[PBEsol+D3] Sr4PbSe5 (space group I4/m) (remark: doubtful: it includes the strain energy of another functional's geometry): E_f = -1.91 eV/atom
[GGA-PBEsol] PtCu6 (space group R-3): minimum optical phonon frequency ω_min at the Γ point (imaginary modes negative) = 118.8 1/cm
[PET-OMAD-S (machine-learned potential)] In3AlSb2As2 (space group Amm2): polycrystalline longitudinal sound velocity = 3.911 km/s, polycrystalline transverse sound velocity = 2.095 km/s, elastic Debye temperature θD = 224.5 K
[vdW-DF3-opt2] (010) VNiGe surface (space group P2_1/m), thickness t = 10.1 Å: work function Φ = 4.85 eV